{"formula": "monoclinic HfO₂", "sg": "P2₁/c", "case": "carbon substitutional on oxygen neighboring a hydrogen interstitial, on the O site with 3 Hf neighbours at a mean 2.08 Å, net spin 1 μB at charge +2 and 0 μB at charge +1", "xc": "HSE06 hybrid DFT", "remark": "it has rearranged away from the named sites; one charge is never the lowest (negative U); such values missed their lab check", "relaxation energy (charge +2, from the geometry of charge +1) [eV]": 1.16, "Huang Rhys factor (charge +2, from the geometry of charge +1)": 27, "effective phonon energy (charge +2, along the +2/+1 configuration coordinate) [meV]": 37, "relaxation energy (charge +1, from the geometry of charge +2) [eV]": 1.12, "Huang Rhys factor (charge +1, from the geometry of charge +2)": 27, "effective phonon energy (charge +1, along the +2/+1 configuration coordinate) [meV]": 35}
{"formula": "interstitial Cl in amorphous In-Ga oxide (In:Ga = 1:5)", "case": "mean over sites, Fermi level at the conduction band minimum, against ½Cl2", "xc": "HSE06 hybrid DFT", "remark": "a learned potential made the glass; not checked against measurements", "formation energy (charge -1) [eV]": -0.71}
{"formula": "HfZrO₄", "sg": "Pc", "case": "native oxygen interstitial, polar orthorhombic phase, Hf and Zr in alternate (001) planes, charge -1, spin 1/2, about C1 symmetry, nucleus: Hf with 8 O at 2.05 to 2.33 Å, 4.32 Å from the atom with the most spin", "xc": "HSE06 hybrid DFT", "remark": "this charge is never the stable one", "net spin on the atom (in its Voronoi cell) [electrons]": 0.017, "net p spin on the atom (in its PAW sphere) [electrons]": 0.002, "net d spin on the atom (in its PAW sphere) [electrons]": 0.014}
{"formula": "Cl occupying the oxygen site in underdense a-InGaZnO₄ (ρ = 5.53 g cm⁻³)", "case": "at an O site originally bonded to In at 2.14 Å, In at 2.18 Å, In at 2.25 Å, In at 2.26 Å, Fermi level at the conduction band minimum, against ½Cl2 and ½O2", "xc": "r2SCAN meta-GGA", "remark": "a learned potential made the glass; not checked against measurements; one site in one model", "formation energy (charge +1) [eV]": 0.67}
{"formula": "V_O near the a-Al₂O₃/a-InGaZn₄O₇ interface", "case": "1.3 Å into the amorphous Al2O3 from interface 2, total charge +2, reaction: H in the O vacancy + H on a nearby anion → the vacancy + H2", "xc": "HISS", "remark": "one path at one site in one model; may include a change elsewhere in the stack; the reactants have a lower arrangement; not checked against measurements", "forward barrier [eV]": 0.70, "reaction energy (final less initial state) [eV]": -0.50}
{"formula": "interface between SiO₂ and Si(001)", "case": "Si dangling bond (backed by three Si, a centre of the Pb family) near the interface, 0.9 Å into the Si from interface 1, total charge +1, reaction: Si-H + H in a bond of the channel → bare Si + H2", "xc": "HSE06 hybrid DFT", "remark": "one path at one site in one model; the H2 is bound to the site; may include a change elsewhere in the stack; this method missed its lab check", "forward barrier [eV]": 1.29, "reverse barrier [eV]": 0.45, "reaction energy (final less initial state) [eV]": 0.84}
{"formula": "otherwise bare Y₂O₃(111) slab in the bixbyite structure carrying 1.5 adsorbed HCl per nm²", "case": "removal of one surface atom as H2O(g), 1.94 nm² cell", "xc": "RPBE//r²SCAN+rVV10", "remark": "not checked against measurements; an upper bound", "removal energy (at the easiest site found, with any ligands taken from the surface) [eV]": 2.69}
{"formula": "Li adatom on freestanding 1H-MoS₂ (monolayer) with one Mo atom substituted by Re", "xc": "r²SCAN+rVV10", "remark": "this method missed its lab check", "binding energy (at its deepest site, against the free atom, positive if bound) [eV]": 2.11, "energy relative to the free atom (at the transition state for passing through) [eV]": 1.17, "energy relative to bulk Li (at its deepest site) [eV]": -0.49, "energy relative to bulk Li (at the transition state for passing through) [eV]": 2.79, "energy relative to an adatom on the pristine sheet (at its deepest site) [eV]": -0.21, "energy relative to an adatom on the pristine sheet (at the transition state for passing through) [eV]": 3.07}
{"formula": "amorphous multicomponent oxide with In, Ga and Zn cations in a mole ratio of 5:1:6", "case": "O atom (neighbours Zn at 1.98 Å (which has 4 O), In at 2.10 Å (6 O), In at 2.15 Å (6 O), In at 2.28 Å (6 O)), defect-free, quenched sample 3, 1 eV broadening, energy scale calibrated to ZnO's measured peak", "xc": "r²SCAN with a full core hole", "remark": "not checked against measurements; a learned potential made the glass", "peak cross-section of the O K-edge absorption (1st of 4 peaks) [Mb]": 0.87, "peak cross-section of the O K-edge absorption (2nd of 4 peaks) [Mb]": 0.78, "peak cross-section of the O K-edge absorption (3rd of 4 peaks) [Mb]": 0.75, "peak cross-section of the O K-edge absorption (4th of 4 peaks) [Mb]": 0.32}
{"formula": "interstitial F in amorphous In-Ga oxide (In:Ga = 1:2)", "case": "at a site where it rests at charge -1 as a fluoride ion, with F bonded to Ga at 1.94 Å, In at 2.28 Å, Fermi level at the conduction band minimum, against ½F2", "xc": "HSE06 hybrid DFT", "remark": "a learned potential made the glass; not checked against measurements; one site in one model; includes a lasting rearrangement of the glass", "formation energy (charge -1) [eV]": -3.63}
{"formula": "gas-phase ion-pair formation e⁻ + ZnEt(OtBu) → ZnEt⁻ + OtBu⁺ (rearranged) + e⁻", "xc": "ωB97M-V//ωB97X-D3(BJ)", "remark": "not checked against measurements", "thermochemical threshold energy at 0 K [eV]": 8.83}
{"formula": "B at the bcc Mo Σ17 (530)[001] symmetric tilt grain boundary", "case": "one solute atom per 0.87 nm²", "xc": "DFT (PBEsol)", "remark": "only its sign in r2SCAN was checked against measurements", "Rice-Wang change in the work of separation per solute atom (negative if embrittling) (solute at its most stable site on either fracture surface) [eV]": 0.23}
{"formula": "3C-SiC", "case": "carbon vacancy neighboring a silicon vacancy, 3C polytype, charge -1, spin 1/2, about Cs symmetry, nucleus: Si with 4 C at 1.83 to 1.91 Å, 1.83 Å from the atom with the most spin", "xc": "HSE06 hybrid DFT", "net spin on the atom (in its Voronoi cell) [electrons]": 0.006, "net s spin on the atom (in its PAW sphere) [electrons]": -0.003, "net p spin on the atom (in its PAW sphere) [electrons]": -0.008, "net d spin on the atom (in its PAW sphere) [electrons]": 0.010}
{"formula": "diamond cubic Si", "sg": "Fd-3m", "case": "Sb on Si's site next to interstitial N, charge +1, spin 1/2, about Cs symmetry, nucleus: Sb with 4 Si at 2.57 to 2.67 Å, part of the defect, 3.32 Å from the atom with the most spin", "xc": "HSE06 hybrid DFT", "remark": "sensitive to the k-mesh; the isotropic part lacks core polarization", "principal ¹²¹Sb hyperfine value (smallest in size) [MHz]": 669, "principal ¹²¹Sb hyperfine value (middle in size) [MHz]": 747, "principal ¹²¹Sb hyperfine value (largest in size) [MHz]": 789}
{"formula": "free pair of neutral boron and magnesium atoms", "case": "lowest electronic state found, relative to the separate atoms", "xc": "scalar-relativistic PBE0", "remark": "not checked against measurements", "interaction energy (0.3 Å apart) [eV]": 690.6, "interaction energy (0.35 Å apart) [eV]": 496.0, "interaction energy (0.4 Å apart) [eV]": 360.1, "interaction energy (0.45 Å apart) [eV]": 264.3, "interaction energy (0.5 Å apart) [eV]": 196.5, "interaction energy (0.6 Å apart) [eV]": 113.4}
{"formula": "electron-induced heterolytic cleavage TiCl₂(NH₃) → TiCl(NH₃)⁺ + Cl⁻ in the gas phase", "xc": "PBE0-D3(BJ)//ωB97X-D3(BJ)", "remark": "not checked against measurements", "thermochemical threshold energy at 0 K [eV]": 7.47}
{"formula": "atomic F adsorbed on hydroxylated hexagonal La2O3(0001), with 10.0 OH per nm²", "case": "coverage 0.83 per nm²", "xc": "ωB97M-V//r²SCAN+rVV10", "remark": "not checked against measurements; one of several forms of this termination; the surface is metastable, as it has a lower form", "adsorption energy (negative if bound) [eV]": -3.16, "adsorption energy (against half a free F2 molecule) [eV]": -2.34}
{"formula": "adsorbate-free Ru(0001)", "case": "band of the wag of CH2 bonded to C and three Ru (mixed with the twist of CH2 bonded to C and three Ru; antisymmetric deformation of CH3 bonded to C; one mode per cell) at the reacting site before the step Et* + H* → C2H6 (earlier: C2H6 dissociates at a bond to H), 1.0 nm² cell", "xc": "DFT (PBEsol)", "remark": "not checked against measurements", "infrared intensity (per cell, field normal to the surface) [km/mol]": 0.2}
{"formula": "tetragonal (P42/nmc) ZrO2 with La on 12.5% of the cation sites and compensating vacancies on 3.12% of the O sites, with the dopants filling adjacent cation planes in turn, normal to the polar phase's a axis", "case": "stress-free, Zr28La4O62 cell", "xc": "DFT (PBEsol)", "remark": "not checked against measurements; the tetragonal cell is distorted, and is tetragonal only on average; the cell is held, and may deform if free", "mean optical permittivity": 5.42}
{"formula": "the reaction SiH(CH3)2* → Si(CH3)2* + H* on W(110)", "xc": "rev-vdW-DF2", "Si-H distance in the transition state (breaking bond) [Å]": 2.05, "magnitude of the transition state's imaginary frequency (rigid slab) [cm-1]": 601, "net Bader charge on the adsorbate in the transition state [e]": -0.40, "zero-point correction to the forward barrier [eV]": -0.07}
{"formula": "Sn_Co in FM Co(0001) (site depth 4.0 Å)", "xc": "BEEF-vdW on rescaled rev-vdW-DF2 geometries", "remark": "the same calculation in rev-vdW-DF2 missed its lab check on pure metals", "substitution energy (Sn taken from solid α-Sn, Co returned to ferromagnetic solid Co) [eV]": 0.85}
{"formula": "the fcc Rh(111) / 7 atomic planes of hcp Ti(0001) / fcc Rh(111) junction", "case": "listed from the bottom up, matched at 16:13:16 surface cells, strained by up to 1%, each crystal's close-packed rows turned from the last one's by 14° then 14°, the two leads twinned", "xc": "r²SCAN + Landauer transport", "remark": "this method missed its lab check on sharp joins of pure metals; an idealized interface", "specific resistance [fΩ m²]": 3.63, "mean electron reflection probability [%]": 89.0, "Landauer conductance per area [×10¹⁵ S/m²]": 0.2453}
{"formula": "gas-phase dissociative electron attachment e⁻ + MoCp2(OH) → MoCp(OH)⁻ + Cp", "xc": "r²SCAN-D4//ωB97X-D3(BJ)", "remark": "not checked against measurements", "thermochemical threshold energy at 0 K [eV]": 2.83}
{"formula": "Ru₂Al₃", "sg": "I4/mmm", "case": "O bound to the Al vacancy, the lowest of the inequivalent Al sites, O next to 4 Al and 1 Ru, one Ru atom moved from its own site to a site of Al, including the vacancy's formation, O taken from H2O with release of H2, removed Al referred to the pure element", "xc": "r²SCAN+rVV10 on rescaled r²SCAN geometries", "remark": "not checked against measurements", "solution energy (without zero-point energy) [eV]": 3.35, "solution energy (with zero-point energy from r2SCAN) [eV]": 3.12}
{"formula": "gaseous Mo(OEt)", "case": "name: ethoxomolybdenum", "xc": "ωB97M-V without VV10//ωB97X-D3(BJ)", "dipole moment [D]": 1.71}
{"formula": "amorphous SiO2 with 4.1 OH per nm²", "case": "N atom (in C6H6N; bonded to H and C, and to Si of the surface) of the adsorbed product of the step OH* + aniline → NHPh* + H2O, coverage 0.69 per nm²", "xc": "r²SCAN on r²SCAN+rVV10 geometries", "remark": "one small patch, and a learned potential made the glass; the surface is metastable, as it has a lower form; the product may have lower forms", "Bader charge of N (ground state) [e]": -1.63, "Bader charge of N (with the core hole, counting its charge) [e]": -1.38, "adsorbate's gain of Bader electrons with the core hole (which overstates the charge transfer)": 0.16}
{"formula": "3-atom Sn cluster on bare NiSi(010), in the setting Pnma, whose b is the shortest axis", "case": "lowest form found, including any reaction with the surface", "xc": "RPBE", "remark": "the same calculation in r2SCAN+rVV10 missed its lab check; may include a change of the surface itself; it reacts with the surface, and a lower structure may well be missing; the thin slab distorts; the surface is metastable, as it has a lower form", "binding energy per atom against isolated adatoms (positive if bound) [eV]": -0.12, "binding energy per atom against free atoms (positive if bound) [eV]": 3.49}
{"formula": "adsorbate-free Al(111)", "case": "Cl atom (bonded to Al of the surface) of the adsorbed product of the step HfCl4 → HfCl3* + Cl*, coverage 0.91 per nm²", "xc": "RPBE ΔSCF on r²SCAN+rVV10 geometries", "remark": "not checked against measurements; the product may have lower forms", "core-level Cl 2p3/2 binding-energy shift (relative to Cl bonded to Hf in gaseous HfCl4, after adding the adsorbate-free surface's work function) [eV]": -4.03}
{"formula": "polar Pca2₁ phase of ZrO₂ with 3.12 cat.% Be and compensating vacancies on 1.56% of O sites", "case": "(111) film at +2% biaxial strain, one quasi-random Zr31BeO63 cell, single domain, axis 1 the long one and 3 along the polarization as counted from fluorite", "xc": "r2SCAN meta-GGA", "remark": "not checked against measurements; the polar phase is strongly distorted", "piezoelectric constant e33 [C/m²]": -1.89, "piezoelectric constant e31 [C/m²]": -2.70, "piezoelectric constant e32 [C/m²]": -2.22, "piezoelectric constant e15 [C/m²]": -0.17, "piezoelectric constant e24 [C/m²]": 0.80}
{"formula": "the gas-phase dissociative electron attachment e⁻ + GaMe2(OiPr) → GaMe(OiPr) + CH3⁻", "xc": "B2GP-PLYP-D3(BJ)//ωB97X-D3(BJ)", "remark": "not checked against measurements", "thermochemical threshold energy at 0 K [eV]": 3.19}
{"formula": "gas-phase dissociative ionization e⁻ + MoMe → Mo⁺ + CH3 + 2 e⁻", "xc": "r²SCAN-D4//ωB97X-D3(BJ)", "remark": "not checked against measurements", "thermochemical threshold energy at 0 K [eV]": 9.42}
{"formula": "gas-phase dissociation TiMe3⁺ → TiMe2⁺ + CH3", "xc": "ωB97M-V//ωB97X-D3(BJ)", "remark": "not checked against measurements", "dissociation energy at 0 K [eV]": 2.39}